Calculated properties

| Formula | Space group | System | Functional | Remark | Result |
|---|---|---|---|---|---|
| the reaction HBr* → Br* + H* on Mo(111) | - | - | optB88-vdW//rev-vdW-DF2 | not checked against measurements | ΔE_rxn (species adsorbed separately) -2.50 eV |
| O vacancy with added Cl near the amorphous SiO2/amorphous InGaZnO4 interface | - | within non-crystalline InGaZnO4, 6.4 Å from interface no. 1 | HSE06 hybrid DFT | one site in one model; a nearby site is lower; a lower state of another sort isn't counted; a lower structure may be missing; not checked against measurements | reaction energy of passivation with Cl2 as the atomic reservoir, E_F at midgap of amorphous InGaZnO4 (negative if exothermic) -0.61 eV; E_reaction (passivation by HCl, −1/2 H2) at E_F = E_midgap of a-InGaZnO4, negative for exothermic 0.37 eV |
| free-standing (010) slab of monoclinic (P21/c) HfO2 with 5 cation layers | - | nothing adsorbed on either face | LDA on r2SCAN+rVV10 geometries | not checked against measurements; it may have no barrier to the lower form; only metastable | E_surf (mean of both faces) 2.09 J m-2; energy difference E − E_m (m: bulk monoclinic P21/c phase) 686.7 meV per cation; size of the vacuum-level shift from one face to the other 0.04 eV |
| a-InGaZnO4 obtained at a quenching rate of 3 K ps⁻¹ | - | H atom (neighbours Zn at 1.67 Å (which has 4 O), Zn at 1.71 Å (3 O); nearest O at 2.26 and 2.35 Å) with the most spin in its sphere at interstitial H (charge 0; as H on metal; nearest metals Zn at 1.7 Å, Zn at 1.7 Å, Ga at 2.8 Å, In at 3.1 Å and In at 3.2 Å) | r2SCAN meta-GGA | a learned potential made the glass; the structure isn't a minimum in HSE06; this form is never the stable one in HSE06 | spin-up minus spin-down s-electron count in the atomic PAW sphere 0.173 electrons |
| scandium trialuminide | Pm-3m, #221 | Al interstitial | r2SCAN meta-GGA | - | relaxation volume in a 216-site supercell 26.7 Å³; shortest defect–Al distance 2.53 Å |
| the reaction Ta(N(CH3)2)3* → Ta(N(CH3)2)2* + N(CH3)2* on Si-terminated TaSi2(10-12) | - | - | optB88-vdW//rev-vdW-DF2 | the same calculation in rev-vdW-DF2 missed its lab check; the barrier may be too low, as DFT didn't follow the whole path | E_TS − E_IS, with the adsorbed reactant as initial state 0.45 eV |
| beta-trisilicon tetranitride | - | P atom occupying a Si lattice site neighboring an interstitial H atom, N↑ − N↓ equivalent to 0 μB at q = 0 and 1 μB at q = -1 | DD-r2SCAN | it has rearranged away from the named sites; one charge is never the lowest (negative U); the carrier changes its orbital on the way; from an extrapolated curve; such barriers missed their lab check, and real ones can be far lower | height of the crossing point above the initial-state minimum in the configuration coordinate diagram, electron capture at q = 0 0.00 eV |
| CaPtIn2 | Cmcm | r2SCAN structure, axes a < c < b | HSE06 + Boltzmann transport with a constant mean free path | not checked against measurements | Δρ_⊥/ρ_0 (orbital, averaged over three axes, Bλ = 100 T·nm) 2.4 %; Δρ_⊥/ρ_0 (orbital, averaged over three axes, Bλ = 1000 T·nm) 52 %; three-axis-averaged longitudinal orbital magnetoresistance at Bλ = 100 T·nm 1.0 %; three-axis-averaged longitudinal orbital magnetoresistance at Bλ = 1000 T·nm 22 % |
| adsorbed NiF on Ni–Si-terminated NiSi(010) (lattice constants ordered b < a < c) | - | - | optB88-vdW//rev-vdW-DF2 | the same calculation in rev-vdW-DF2 missed its lab check | E_form (ref. Ni(s), HF(g), H2(g)) -0.76 eV |
| clean Cu(111) vs. amorphous Ta2O5 with 4.7 OH/nm² | - | initial uptake of tetrakis(ethylmethylamido)hafnium with no inhibitor, P_prec = 10 Pa | transition-state theory on r2SCAN+rVV10 (no better than guessing on published processes) | this method missed its lab check on sticking probabilities; first steps on ideal surfaces, not a film's selectivity; one patch of a glass that a learned potential made; the slab has a lower form; this approach missed its lab check on selectivity; uptake on Cu(111) may be too high; uptake on Ta2O5 may be too high | base-10 logarithm of the uptake rate on Cu(111) relative to Ta2O5 at 150 °C 0.0; base-10 logarithm of the uptake rate on Cu(111) relative to Ta2O5 at 250 °C 0.0; base-10 logarithm of the uptake rate on Cu(111) relative to Ta2O5 at 350 °C 0.0 |
| amorphous Al2O3 surface with an OH density of 7.2 nm⁻² | - | reaction Mo(C6H6)2 → Mo(C6H6)* + C6H6 at a full inhibitor layer of acetylacetone (enol) (bound by Hacac + OH* → C5H7O2* + H2O; 3.6 per nm²), less one molecule per cell,, surface cell area 1.11 nm² | r2SCAN+rVV10 | not checked against measurements; a lower path may exist; a structure isn't fully relaxed; from a constrained structure, not a true saddle; one patch of a glass that a learned potential made; the constraint may raise the top; the slab has a lower form; the true top may be higher | TS energy relative to separated reactants 1.82 eV; change in transition-state energy due to the inhibitor (inhibited − uninhibited, most favorable site on each) 0.91 eV |
| amorphous indium gallium zinc oxide with an atomic ratio of In:Ga:Zn = 1:2:1 | - | In atom (neighbours O at 2.03, 2.08, 2.12, 2.12 and 2.25 Å; nearest metal Ga at 3.00 Å; 2.3 Å from the defect) at an O vacancy (charge +2; the missing O was bonded to 3 In; nearest metals In at 2.3 Å, In at 2.5 Å, In at 2.7 Å, Ga at 3.3 Å and Ga at 3.9 Å) | r2SCAN meta-GGA | such values missed their lab check, which had only other elements; a learned potential made the glass | indium-115 quadrupolar coupling C_Q 314 MHz; electric field gradient asymmetry parameter 0.63 |
| gas-phase reaction Nb(N(CH3)2)5 → Nb(CH3NCH2)(N(CH3)2)3 + HN(CH3)2 | - | - | CCSD(T)//PBE0-D3(BJ) | not checked against measurements | heat of reaction, ΔH, at 298 K 83.4 kJ/mol |
| the aqueous cleavage of the Si-Cl bond of SiCl2(OH)-Cl by acid hydrolysis with H3O⁺ | - | 3 further explicit waters, etchant at 1 mol/L, associative path | DLPNO-CCSD(T)/CBS//B3LYP-D4 plus ωB97M-V/SMD solvation | this method missed its lab check; probably too high, as the hydronium must stay beside the bond | effective activation Gibbs energy at 25 °C (maximum rise above the lowest preceding minimum, reactants included) 78.6 kJ/mol; log10 k (Eyring, per bond, k in s⁻¹, 25 °C, 1 M etchant) -1.0 |
| SiF4/α-cristobalite SiO2(101) with 4.9 Si–CH3 nm⁻² | - | adsorbed without dissociation, 0.61/nm² | rev-vdW-DF2//r2SCAN+rVV10 | not checked against measurements | adsorption energy (negative if bound) -0.17 eV |
| bixbyite indium sesquioxide | - | interstitial N atom, most stable geometry for each charge state | r2SCAN meta-GGA | not checked against measurements | relaxation volume at charge +1, Fermi level at the top of the valence band 10.5 Å³; relaxation volume ΔV_rel of the +1 charge state, Fermi energy at the conduction band edge 15.9 Å³ |
| gaseous ZnCl(hmds)⁺ | - | doublet, cation of: (bis(trimethylsilyl)amido)chlorozinc | ωB97X-D3(BJ) | - | zero-point energy correction 6.276 eV |
| amorphous In-Ga-Zn oxide (In:Ga:Zn = 4:1:1) | - | Ga atom (neighbours O at 1.88, 1.90, 1.92 and 1.96 Å; H at 1.79 Å; nearest metal In at 3.11 Å; 1.79 Å from the defect) at an O vacancy holding one H (charge +1; as H on metal; the missing O was bonded to 2 In, 1 Ga and 1 Zn; nearest metals Ga at 2.0 Å, Zn at 2.2 Å, In at 2.4 Å, In at 2.6 Å and In at 2.8 Å) | r2SCAN meta-GGA | not checked against measurements; a learned potential made the glass; without the cell's charged background, about 0.2 eV higher per unit of positive charge; with the core hole its sign may differ | Ga 1s BE shift (initial state only) vs. mean Ga BE of the defect-free film 0.14 eV; Ga 1s binding energy shift in the initial-state approximation, relative to the same atom without the defect 0.26 eV |
| an O vacancy near the interface of HfO2/SiO2 on Si(001) | - | 0.3 Å into the Si from interface 1, the upper (001) face of Si against SiO2, total charge 0, reaction: Si-Si + H2O → Si-OH + H-Si | r2SCAN meta-GGA | one path at one site in one model; only H's modes are counted; not checked against measurements | zero-point energy contribution to the forward reaction barrier for hydrogen (¹H) -0.169 eV; zero-point energy correction to the forward activation energy, with deuterium -0.120 eV; ZPE correction to the reverse activation energy (H) -0.061 eV; zero-point contribution to the barrier of the back reaction with deuterium -0.043 eV; ZPE correction to the reaction energy (H) -0.108 eV; change in reaction energy due to zero-point energy, deuterated -0.076 eV |
| CH3NCCH2 adsorbed on Si-terminated MnP-type RhSi(011) (axes b < a < c) | - | - | detailed balance with unit sticking on r2SCAN+rVV10//rev-vdW-DF2 | the same calculation in rev-vdW-DF2 missed its lab check on binding energies | log10(k_des/s⁻¹) at 200 °C -7.4; log10(k_des/s⁻¹) at 300 °C -2.8; log10(k_des/s⁻¹) at 400 °C 0.4 |
| amorphous indium gallium zinc oxide with an atomic ratio of In:Ga:Zn = 5:1:3 | - | O atom (bonded to 1 Ga and 3 Zn at 1.88 to 2.04 Å), no defects, quench #2 | r2SCAN with semicore states | such values missed their lab check; a learned potential made the glass | ¹⁷O QCC (C_Q) -1.61 MHz |
| amorphous Ga2O3 (a-Ga2O3) | - | O atom (bonded to 3 Ga at 1.87 to 1.89 Å), no defects, quench #1 | LAK on r2SCAN geometries | such values missed their lab check; a learned potential made the glass | ¹⁷O QCC (C_Q) 5.93 MHz |
| SiGe cluster model Ge(GeH3)2(SiH3)-H undergoing Ge-H oxidation by aqueous HO2⁻ | - | single-step oxidation in 1 M etchant, 3 extra water molecules treated explicitly | ωB97M-V/SMD//B3LYP-D4 | this method missed its lab check; B3LYP-D4 and ωB97M-V disagree, so the saddle may be misplaced; probably too high, as this functional overestimates saddles with a long O-O bond; ωB97M-V's barriers for Ge and SiGe are far above those from measured etch rates | effective activation Gibbs energy at 25 °C (maximum rise above the lowest preceding minimum, reactants included) 126.3 kJ/mol; log10 k (Eyring, per bond, k in s⁻¹, 25 °C, 1 M etchant) -9.3; log10 of the bimolecular Eyring rate constant per bond (L mol⁻¹ s⁻¹, 25 °C, dilute limit) -9.3 |
| gaseous SnOCl | - | name: chlorooxotin | ωB97X-D3(BJ) | - | zero-point energy correction 0.067 eV |